DFT results

r²SCAN predicts that HfTi2CdC2 in P63/mmc, No. 194 has an enthalpy of formation of -0.78 eV/atom. r²SCAN gives Ba3IrO5 in P4/mbm, No. 127 an enthalpy of formation of -2.27 eV/atom. r²SCAN predicts that HfWRu in I4mm, No. 107 has an enthalpy of formation of -0.14 eV/atom. r²SCAN predicts that Ba2CeZrO6 in R-3 has an enthalpy of formation of -3.50 eV/atom. r2SCAN+U gives GaTiO3 in Pnnm, No. 58 an enthalpy of formation of -2.70 eV/atom. r2SCAN+rVV10 gives MgRu3Sb3 in Pm an enthalpy of formation of -0.19 eV/atom. r2SCAN+U predicts that Fe2AlVO6 in R3, No. 146 has an enthalpy of formation of -2.31 eV/atom. r²SCAN predicts that Ti3Nb2Mn5 in R3m, No. 160 has an enthalpy of formation of -0.02 eV/atom. r²SCAN gives YAg3PdO4 in C2/m an enthalpy of formation of -1.16 eV/atom. r²SCAN gives Mn2Co3Al in P63/mmc, No. 194 an enthalpy of formation of -0.21 eV/atom. r2SCAN+rVV10 predicts that MgIn2SnO6 in Pna21, No. 33 has an enthalpy of formation of -2.09 eV/atom. r2SCAN+rVV10 predicts that CdIn2PbAs4 in I-42m, No. 121 has an enthalpy of formation of -0.19 eV/atom. r²SCAN gives NiCoMnO5(OH) in Pmn21 an enthalpy of formation of -1.33 eV/atom. r²SCAN predicts that Mn2GeC in P63/mmc, No. 194 has an enthalpy of formation of -0.07 eV/atom. r²SCAN predicts that Ag2NbO3 in P-3, No. 147 has an enthalpy of formation of -1.70 eV/atom. r²SCAN predicts that Sc4CS3 in P2/c has an enthalpy of formation of -1.87 eV/atom. r²SCAN predicts that Na2MnSc2O5 in P3m1, No. 156 has an enthalpy of formation of -2.87 eV/atom. r²SCAN predicts that Mn2Ga6P in P21212, No. 18 has an enthalpy of formation of -0.18 eV/atom. r²SCAN predicts that MnAlSi2 in C2/m has an enthalpy of formation of -0.10 eV/atom. r2SCAN+U gives Co4VO6(PO4) in C2, No. 5 an enthalpy of formation of -1.76 eV/atom. r²SCAN gives V4CP2 in P-62m, No. 189 an enthalpy of formation of -0.85 eV/atom. r2SCAN+rVV10 gives Mn5PtAs2 in C2, No. 5 an enthalpy of formation of -0.36 eV/atom. r2SCANh predicts that Cu3HgMnSbO6 in C2, No. 5 has an enthalpy of formation of -1.06 eV/atom. r2SCAN+rVV10 predicts that CoC in P3m1, No. 156 has an enthalpy of formation of 0.07 eV/atom.